Computed values

PET-OMAD-S (machine-learned potential) predicts that wurtzite SiGe [P63mc] has an energy of mixing from Si and Ge in the P63/mmc structure of 11.94 meV/atom.
DFT (PBEsol) predicts that ordered Si$_{0.75}$Ge$_{0.25}$ [P3m1] has an energy of mixing from Si and Ge in the P63/mmc structure of 9.726 meV/atom.